Simulation summary

[HSE06] Ti₅Ir₃ [Im3̄m] (remark: without LO-TO splitting): ω_max(Γ) = 307 cm⁻¹
[PBEsol] W₆NiGa [Pm3̄]: electronic density of states near the Fermi level (within about 0.2 eV) = 0.559 states/eV per atom
[rVV10] C₁₀H₆B₂F₄N₄ [C2/m]: conduction-band effective mass = 3.50 m0
[PBEsol] TiMn₂Mg [P4/mmm] (remark: doubtful): softest optical mode frequency at q = 0 (negative if unstable) = 114.1 cm⁻¹
[SevenNet-0 (machine-learned potential)] TlCu₂BiCl₆ [R3̄] (remark: without LO-TO splitting): ω_max(Γ) = 262 cm⁻¹
[LDA] Ge₂SnTe₄ [C2/m]: electronic density of states near the Fermi level (within about 0.2 eV) = 0.374 states/eV per atom
[r2SCAN] BaSrSn₂Br₁₂ [R3̄m] (remark: doubtful: it includes the strain energy of another functional's geometry): formation enthalpy = -1.47 eV per atom
[SOGGA] Fe3Co3PdNi5 [Pmm2]: net magnetization = 1.39 Bohr magnetons per atom
[MACE-MPA-0 (machine-learned potential)] Mn5Ni6Al [Immm]: softest optical mode frequency at q = 0 (negative if unstable) = 73.57 cm⁻¹
[PET-MAD-S 1.6+D3(BJ) (machine-learned potential)] Ag₂HfCl₆ [R3̄]: compression modulus = 21 GPa
[SevenNet-l3i5 (machine-learned potential)] V6NiSi [Pm-3]: atomic volume = 12.8 Å³ per atom
[PBEsol] YAu2Zn5 [Immm], -0.75% biaxial strain in the (001) plane: electronic density of states near the Fermi level (within about 0.2 eV) = 0.349 states/eV per atom, strain energy = 0.846 meV atom⁻¹, mean in-plane stress σ∥ (positive = tensile) = -0.888 GPa